1. MnFeZnGa intermetallic (I-4m2): r2SCAN meta-GGA main component Vzz of the EFG tensor at Zn -5.04 ×10²¹ V/m², Zn-site field-gradient asymmetry parameter 0.00, magnitude of the Zn quadrupole coupling constant 14.9 MHz, highest nuclear quadrupole resonance frequency of zinc 4.46 MHz, main component Vzz of the EFG tensor at Ga -5.59 ×10²¹ V/m², Ga-site field-gradient asymmetry parameter 0.00
2. Y2Ir4SnGe3 (P-4m2): r2SCAN meta-GGA main component Vzz of the EFG tensor at Y 3.75 ×10²¹ V/m², Y-site field-gradient asymmetry parameter 0.14, main component Vzz of the EFG tensor at Sn -10.7 ×10²¹ V/m², Sn-site field-gradient asymmetry parameter 0.00
3. BaPd2Si (Pmmn): r2SCAN meta-GGA main component Vzz of the EFG tensor at Ba -16.7 ×10²¹ V/m², Ba-site field-gradient asymmetry parameter 0.09, magnitude of the Ba quadrupole coupling constant 95.2 MHz, highest nuclear quadrupole resonance frequency of barium 47.7 MHz, main component Vzz of the EFG tensor at Pd 13.6 ×10²¹ V/m², Pd-site field-gradient asymmetry parameter 0.17
4. potassium bismuth tin fluoride KBiSn₂F₈ (P2/m): r²SCAN+rVV10 main component Vzz of the EFG tensor at K -1.66 ×10²¹ V/m², K-site field-gradient asymmetry parameter 0.31, magnitude of the K quadrupole coupling constant 2.42 MHz, highest nuclear quadrupole resonance frequency of potassium 1.23 MHz, main component Vzz of the EFG tensor at Bi -33.4 ×10²¹ V/m², Bi-site field-gradient asymmetry parameter 0.20
5. silver copper tin telluride AgCuSn₂Te₄ (Fmm2): r²SCAN+rVV10 main component Vzz of the EFG tensor at Ag -6.67 ×10²¹ V/m², Ag-site field-gradient asymmetry parameter 0.38, main component Vzz of the EFG tensor at Cu -2.22 ×10²¹ V/m², Cu-site field-gradient asymmetry parameter 0.63, magnitude of the Cu quadrupole coupling constant 11.8 MHz, highest nuclear quadrupole resonance frequency of copper 6.29 MHz
6. Ti3Rh2Si3 (Cmcm): r2SCAN meta-GGA main component Vzz of the EFG tensor at Rh -1.74 ×10²¹ V/m², Rh-site field-gradient asymmetry parameter 0.09
7. barium cobalt ruthenium arsenide BaCoRuAs₂ (I-4m2): r2SCAN meta-GGA main component Vzz of the EFG tensor at Ba -10.2 ×10²¹ V/m², Ba-site field-gradient asymmetry parameter 0.00, magnitude of the Ba quadrupole coupling constant 58.2 MHz, highest nuclear quadrupole resonance frequency of barium 29.1 MHz, main component Vzz of the EFG tensor at Co -1.19 ×10²¹ V/m², Co-site field-gradient asymmetry parameter 0.00
8. silver copper indium sulfide AgCuIn₂S₄ (I-42m): r2SCAN meta-GGA main component Vzz of the EFG tensor at In 1.83 ×10²¹ V/m², In-site field-gradient asymmetry parameter 0.00, magnitude of the In quadrupole coupling constant 34.1 MHz, highest nuclear quadrupole resonance frequency of indium 5.68 MHz, main component Vzz of the EFG tensor at S -7.35 ×10²¹ V/m², S-site field-gradient asymmetry parameter 0.72